DFT results

Compound & System & Functional & Remark & Change in adsorption energy from the clean surface (positive if weaker) [eV] \\
\hline
MoCl$_4$* on CH$_3$-precovered Mo(321), 7.2 CH$_3$ nm⁻² & 1.11 nm² surface supercell & RPBE//rev-vdW-DF2 & the same calculation in rev-vdW-DF2 missed its lab check on clean surfaces; the layer rearranges into a higher form than its reference, and a lower one may exist; an adsorbed state may be short-lived; it may split as it lands; the search may have missed a lower arrangement of the layer & 3.69 \\